Simulation summary

formula & space group & functional & calculated energy band gap [eV] \\
\hline
CdHg$_{3}$S$_{4}$ & No. 215 & r²SCANh & 0.72 \\